With DD-r²SCAN, we obtain for Co on Si's site in zinc-blende SiGe (F-43m) (an ordered alloy, net spin 1 μB at charge 0 and 2 μB at charge -1) (remark: may be a broken-symmetry spin state; such values missed their lab check) a structural relaxation energy of the q = 0 state from the atomic positions of the q = -1 state of 0.06 eV, a dimensionless Huang–Rhys coupling constant S for the defect relaxing in charge state 0 from its charge -1 geometry of 4.3, an effective vibrational quantum ħΩ at charge 0 along the generalized coordinate Q between charge states 0 and -1 of 13 meV, a structural relaxation energy of the q = -1 state from the atomic positions of the q = 0 state of 0.08 eV, a dimensionless Huang–Rhys coupling constant S for the defect relaxing in charge state -1 from its charge 0 geometry of 5.5 and an effective vibrational quantum ħΩ at charge -1 along the generalized coordinate Q between charge states 0 and -1 of 14 meV.
With DD-r²SCAN, we obtain for an arsenic-for-hafnium substitution in baddeleyite-type HfO₂ (total magnetic moment 0 μB for q = +1 and 1 μB for q = 0) (remark: one charge is never the lowest (negative U); such values missed their lab check) a structural relaxation energy of the q = +1 state from the atomic positions of the q = 0 state of 2.18 eV, a dimensionless Huang–Rhys coupling constant S for the defect relaxing in charge state +1 from its charge 0 geometry of 53, an effective vibrational quantum ħΩ at charge +1 along the generalized coordinate Q between charge states +1 and 0 of 38 meV, a structural relaxation energy of the q = 0 state from the atomic positions of the q = +1 state of 2.41 eV, a dimensionless Huang–Rhys coupling constant S for the defect relaxing in charge state 0 from its charge +1 geometry of 83 and an effective vibrational quantum ħΩ at charge 0 along the generalized coordinate Q between charge states +1 and 0 of 27 meV.